Computed values

TiSiC₂ (P6₃mc, No. 186) by DFT-PBEsol => mean atomic volume 12 Å³ per atom